Computed values

PET-OMat-S (machine-learned potential) run on Fe5B2Sn (I4/mcm) (remark: without LO-TO splitting) finished: highest-frequency Γ mode without LO–TO splitting = 642 cm-1
PBE+SOC run on cubic perovskite lead titanium oxide finished: computed E_g (direct) = 1.613 eV
DFT-PBE run on ordered CdS₀.₇₅Te₀.₂₅ (No. 38) (remark: doubtful: the gap is so narrow that the bands may be inverted) finished: CBM effective mass = 0.08 m_0
RPBE+D3 run on In₃Au (No. 12) finished: computed E_g = 0.00 eV